Simulation summary

Task: estimate the r²SCAN result for a (010) slab of marcasite-type RuSb2 (6.7 Å thin film).
Answer: E_vac − E_F 4.83 eV

Task: estimate the BLYP result for a (111)-oriented film of Au (about 12 Å thick, with aluminum in place of the outermost gold).
Answer: E_vac − E_F 3.43 eV